Calculations on Sn$_{2}$Pb$_{2}$SeTe$_{3}$ [#8] with hybrid DFT (HSE06) yield an onset energy of strong light absorption (abs. coeff. 10/μm) of 1.114 eV, a reflectance R at λ = 589 nm of 68.97 %, a 589 nm refractive index of 6.269, an extinction coefficient at 589 nm of 5.289, a 193 nm refractive index of 1.340 and an extinction coefficient at 193 nm of 1.783.
With DFT-PBEsol, we obtain for Mg$_{4}$TeS$_{3}$O$_{16}$ [#215] an onset energy of strong light absorption (abs. coeff. 10/μm) of 4.691 eV, a reflectance R at λ = 589 nm of 3.575 %, a 589 nm refractive index of 1.466, an extinction coefficient at 589 nm of 0.000, a 193 nm refractive index of 1.590 and an extinction coefficient at 193 nm of 0.013.
Calculations on BiCdAsO$_{5}$ [#2] with DFT-PBEsol yield an onset energy of strong light absorption (abs. coeff. 10/μm) of 3.644 eV, a reflectance R at λ = 589 nm of 15.72 %, a 589 nm refractive index of 2.314, an extinction coefficient at 589 nm of 0.000, a 193 nm refractive index of 1.869 and an extinction coefficient at 193 nm of 1.131.
With hybrid DFT (HSE06), we obtain for Al$_{3}$GaMg$_{2}$O$_{8}$ [#160] an onset energy of strong light absorption (abs. coeff. 10/μm) of 6.866 eV, a reflectance R at λ = 589 nm of 6.423 %, a 589 nm refractive index of 1.679, an extinction coefficient at 589 nm of 0.000, a 193 nm refractive index of 1.874 and an extinction coefficient at 193 nm of 0.106.
With HLE17, we obtain for TiCd$_{2}$O$_{4}$ [#95] an onset energy of strong light absorption (abs. coeff. 10/μm) of 3.235 eV, a reflectance R at λ = 589 nm of 16.11 %, a 589 nm refractive index of 2.341, an extinction coefficient at 589 nm of 0.000, a 193 nm refractive index of 1.884 and an extinction coefficient at 193 nm of 1.446.
With DFT (r2SCAN), we obtain for Zn$_{2}$Ca$_{2}$PbSrS$_{6}$ [#38] an onset energy of strong light absorption (abs. coeff. 10/μm) of 3.568 eV, a reflectance R at λ = 589 nm of 20.02 %, a 589 nm refractive index of 2.619, an extinction coefficient at 589 nm of 0.000, a 193 nm refractive index of 1.780 and an extinction coefficient at 193 nm of 1.769.
With r2SCANh, we obtain for WTl$_{3}$O$_{3}$F$_{3}$ [#146] an onset energy of strong light absorption (abs. coeff. 10/μm) of 4.614 eV, a reflectance R at λ = 589 nm of 12.22 %, a 589 nm refractive index of 2.075, an extinction coefficient at 589 nm of 0.000, a 193 nm refractive index of 2.083 and an extinction coefficient at 193 nm of 1.282.
With DFT-PBEsol, we obtain for CuSr$_{2}$F$_{8}$ [#12] an onset energy of strong light absorption (abs. coeff. 10/μm) of 1.443 eV, a reflectance R at λ = 589 nm of 13.65 %, a 589 nm refractive index of 1.481, an extinction coefficient at 589 nm of 0.840, a 193 nm refractive index of 1.372 and an extinction coefficient at 193 nm of 0.000.
Calculations on Al$_{4}$CdAs$_{4}$S [#8] with r2SCAN0 yield an onset energy of strong light absorption (abs. coeff. 10/μm) of 4.321 eV, a reflectance R at λ = 589 nm of 21.00 %, a 589 nm refractive index of 2.691, an extinction coefficient at 589 nm of 0.000, a 193 nm refractive index of 2.662 and an extinction coefficient at 193 nm of 2.975.
With evGW0@r2SCAN, we obtain for Rh$_{3}$IrP$_{8}$ [#1] an onset energy of strong light absorption (abs. coeff. 10/μm) of 1.930 eV, a reflectance R at λ = 589 nm of 43.68 %, a 589 nm refractive index of 4.787, an extinction coefficient at 589 nm of 0.713, a 193 nm refractive index of 2.013 and an extinction coefficient at 193 nm of 2.557.
Calculations on tin monosulfide [#11] with mBEEF yield an onset energy of strong light absorption (abs. coeff. 10/μm) of 1.319 eV, a reflectance R at λ = 589 nm of 49.18 %, a 589 nm refractive index of 5.025, an extinction coefficient at 589 nm of 1.803, a 193 nm refractive index of 1.198 and an extinction coefficient at 193 nm of 2.040. As measured, SnS (orthorhombic) has a refractive index of 3.6 (single crystal, infrared, extrapolated to zero wavelength, excluding lattice and free-carrier parts, infrared reflection).
Calculations on CdZnBa$_{4}$As$_{2}$Sb$_{2}$ [#8] with DFT (r2SCAN) yield an onset energy of strong light absorption (abs. coeff. 10/μm) of 1.686 eV, a reflectance R at λ = 589 nm of 39.60 %, a 589 nm refractive index of 4.064, an extinction coefficient at 589 nm of 1.127, a 193 nm refractive index of 1.260 and an extinction coefficient at 193 nm of 1.807.